Calculated properties

According to PET-MAD-S 1.6 (machine-learned potential), Zn3As2S2Cl8 (space group C2/m) has a ΔH$_f$ of -0.8 eV atom⁻¹.